First-principles data

crystal  symmetry  system  method  DOS near E$_{F}$ (about ±0.2 eV) [states/eV per atom]
Ca3GaO  Pm-3m  -1.6% biaxial strain in the (001) plane  TM  0.660